gallium phosphide (GaP), neutral Vac_Ga, 32 atoms per supercell; r2SCAN meta-GGA (remark: doubtful: the moment doesn't fit the electron count, so bands are partly filled on this k-mesh); M_tot per cell 1.889 μ_B; largest local magnetic moment (spin contribution) 0.201 μ_B
Pd2As (P-62m), Ge_As (site 1 of 2), 16.7% Ge substitution; SCAN; density of electronic states g(E) within roughly 0.4 eV on either side of the Fermi level 0.458 states/eV per atom
(110)-oriented zinc-blende tin carbide surface, 5.4 Å thick hydrogen-passivated film; DFT (PBE); ionization potential (IP) 4.72 eV
Ga3Al3In2As8 (C2); r2SCAN meta-GGA; average distance from Ga to its 4 nearest neighbors 2.479 Å; average distance from Al to its 4 nearest neighbors 2.473 Å
(001)-oriented Al2Ni surface (Immm), 4.0 Å thick film; MACE-MPA-0 (machine-learned potential); specific surface energy 1.33 J m⁻²
hafnium silicate (HfSiO4) (Cmmm), (010) surface plane, 12.9 Å thick film; DFT (PBE); ionization potential (IP) 7.18 eV
In2Ga4P3As3 (Cm); PBEsol0 (remark: doubtful: it includes the strain energy of another functional's geometry); mixing energy relative to In2PAs and Ga2PAs in the P3m1 structure 7.147 meV/atom
(001)-oriented CrB-type strontium monosilicide surface (Cmcm), 8.1 Å thick film; DFT (PBEsol) (remark: doubtful: it includes the strain energy of another functional's geometry); specific surface energy 0.79 J m⁻²
Ti2PBr (P-6m2), Se substituting for Br, under +2% of biaxial strain in the (0001) plane (on the ordered crystal's own axes), 25% Se; AM05; density of electronic states g(E) within roughly 0.4 eV on either side of the Fermi level 0.834 states/eV per atom
gallium arsenide (GaAs), (110) surface plane, 18.4 Å thick film; HSE06@PBE; ionization potential (IP) 5.25 eV; vs measured: ionisation energy 5.4 eV (single crystal, (110) face, cleaved surface, photoelectric yield spectra)
iridium oxide (IrO2), (100) slab, thickness ≈ 11 Å, Se substituted for the outermost O; DFT (PBE); density of electronic states g(E) within roughly 0.2 eV on either side of the Fermi level 0.704 states/eV per atom
NiCoSi2 (Pmm2); PET-OMat-S (machine-learned potential); cell volume per atom 11.4 A^3/atom
(110)-oriented ZrGeTe4 surface (Cmc21), 3.8 Å thick film; DFT (PBEsol); ionization potential (IP) 5.06 eV
ZnCdMgS3 (Cmc21); DFT (PBE); formation energy from the elements -0.94 eV/atom
(010)-oriented BiMg2 surface (Amm2), 3.5 Å thick film; r2SCAN meta-GGA; CBM depth below vacuum 3.81 eV
SnGeSeTe (Pm); rev-vdW-DF2 (remark: doubtful: the gap is so narrow that the bands may be inverted); electron effective mass 0.22 mₑ